Calculated properties

Formula; Symmetry; Functional; Energy of mixing ΔE_mix (reference states: InGa2P3 and InAl2P3, both in space group C2/m) [meV/atom]
In2Al3GaP6 (indium aluminum gallium phosphide); Cm; r2SCAN; -4.393